DFT results

A large monolayer island on the (110) surface of Mo [Im-3m] (unreconstructed, Wulff shape at 0 K from the step along [1-11], the step along [001] and the step along [1-10]) was studied in r²SCAN+rVV10 on rescaled PBEsol geometries (remark: this method missed its lab check), where its greatest island width divided by narrowest island width equals 1.33, its relative contribution of step edges parallel to [11̄1] to the island perimeter equals 73 %, its relative contribution of step edges parallel to [001] to the island perimeter equals 17 % and its relative contribution of step edges parallel to [11̄0] to the island perimeter equals 10 %.
Within r²SCAN+rVV10 on rescaled PBEsol geometries, a large two-dimensional adatom island on the (110) face of W [Im3̄m] (unreconstructed, Wulff shape at 0 K from the step along [1-10], the step along [1-11] and the step along [001]) (remark: this method missed its lab check) is found to have a greatest island width divided by narrowest island width of 1.47, a relative contribution of step edges parallel to [11̄0] to the island perimeter of 6 %, a relative contribution of step edges parallel to [11̄1] to the island perimeter of 84 % and a relative contribution of step edges parallel to [001] to the island perimeter of 10 %.